Tl5P3S3 (Pmm2, orthorhombic) by PET-OMat-S (machine-learned potential) -> Debye temperature from elastic constants 154.3 K